{"formula": "tetragonal AlCdAgTe3", "sg": "#122", "xc": "DFT (r2SCAN)", "D_calc [g/cm³]": 5.42, "energy above the convex hull of competing phases [meV/atom]": 7, "E_coh [eV per atom]": 2.86}
{"formula": "GeSiTe3", "sg": "P-31m", "xc": "r2SCAN+D4", "four-phonon contribution to the total scattering rate of heat-carrying phonons at 300 K (BTE, r2SCAN) [%]": 6.4, "mean free path above which phonons carry half of the heat at 300 K (Boltzmann transport, r²SCAN) [nm]": 29.2}